Calculated properties

wurtzite Al0.75Sc0.25N with Mg on 2.08% of the cation sites and O on 2.08% of the anion sites, stress-free, one quasi-random Al35Sc12MgN47O cell by r²SCAN+rVV10 -> low-frequency dielectric constant for E ⊥ c, clamped cell 9.04, static dielectric constant parallel to c at constant strain, ε∥^S 12.01
an O vacancy in amorphous In-Ga-Zn oxide (In:Ga:Zn = 2:1:1), 171-atom sample no. 3 by HSE06 + transition-state theory with r²SCAN prefactors (remark: a learned potential made the glass; not checked against measurements) -> activation energy of the defect's diffusivity at charge +2, 100 to 400 °C 1.29 eV, log10 of the diffusion pre-exponential factor D0 in cm²/s, charge state +2, 100 to 400 °C -0.3